B2GP-PLYP-D3(BJ)//ωB97X-D3(BJ) predicts that Cl atom elimination from CuCl(N2) upon gas-phase electron capture to leave the Cu(N2)⁻ anion (remark: not checked against measurements) has a thermochemical threshold at 0 K of 3.73 eV.
r2SCAN with semicore states gives an O atom (bonded to 2 In and 2 Zn at 2.02 to 2.20 Å) in non-crystalline InGaZnO4 formed by cooling at 3 kelvin per picosecond (pristine, quenched model 3) (remark: such values missed their lab check; a learned potential made the glass) a NQCC C_Q for ¹⁷O of 1.44 MHz.
ωB97X-D3(BJ) gives gaseous SiF(NH2)3 a net dipole moment of 2.21 D.
G0W0@r2SCAN + r2SCAN relaxation energies gives an interstitial Ni atom in Al7ScN8 [#8] (ordered phase of the alloy) (remark: a lower state may be missing; less sure for a partly filled d or f shell; the host's gap may be too narrow; not converged with the cell's size; not checked against measurements) a (+/0) donor level above the valence band of 3.37 eV.
DFT-r2SCAN predicts that m-phase ZrO2 (P21/c) containing gallium at 3.12% and tantalum at 3.12% of all cations (fully relaxed, single Zr30GaTaO64 SQS) (remark: not checked against measurements) has a shortest axis of the pseudocubic unit cell of 5.141 Å, a second-longest pseudocubic lattice parameter of 5.199 Å and a max(apc, bpc, cpc) of 5.334 Å.
DFT-r2SCAN predicts that P42/nmc-phase Hf0.5Zr0.5O2 whose cation sites are 6.25% Y and whose O sites are 1.56% vacant, the vacancies compensating the dopant (fully relaxed, single Hf15Zr15Y2O63 SQS) has a shortest axis of the pseudocubic unit cell of 5.092 Å, a second-longest pseudocubic lattice parameter of 5.100 Å and a max(apc, bpc, cpc) of 5.192 Å.
RPBE//r2SCAN+rVV10 predicts that the removal of one surface atom as GeCl(g) on originally adsorbate-free Ge(100) with buckled dimer rows in p(2×2) order, with 0.8 HCl nm⁻² added by adsorption (cell area 1.28 nm²) (remark: not checked against measurements; an upper bound) has an energy required for removal at the least strongly held site found, any ligands being taken from the surface of 3.41 eV.
a collision-limit estimate on PBE0-D3(BJ) with Lindemann falloff gives the gas-phase reaction Al(iPr-amd)Cl2 → AlCl2 + iPr-amd (iPr-amd: N,N'-diisopropylacetamidinate) (remark: not checked against measurements) a log10 of an upper bound on the rate constant in s⁻¹ at 300 °C, in 100 Pa of N2 of -26.2.